Computed values

In4AgAu (P4/mmm), neutral vacant Ag site (Va_Ag), supercell of 24 atoms by GGA-PBEsol -> density of states within about 0.4 eV of the Fermi level 0.370 states/eV per atom